Simulation summary

alpha-quartz SiO2 (space group P3221), C on Si's site next to a vacancy of Si, charge -3, spin 1/2, about C1 symmetry, nucleus: Si with 4 O at 1.58 to 1.65 Å, 3.59 Å from the atom with the most spin by r2SCAN on HSE06 geometries (remark: HSE06, which gave the structure, may spread the hole too far; the isotropic part lacks core polarization) → ²⁹Si Fermi contact term -21.0 MHz, ²⁹Si dipolar hyperfine coupling T (A∥ = a_iso + 2T) -4.91 MHz